Calculated properties

DFT-r2SCAN gives the (001) bcc Fe surface (thickness t = 5.7 Å) a net spin moment of 3.0 Bohr magnetons per atom.